Calculated properties

[DFT-r2SCAN] diamond-cubic germanium, substitutional Li impurity (remark: this charge state isn't settled): Bader charge of the Li atom (defect charge -1) = 0.82 e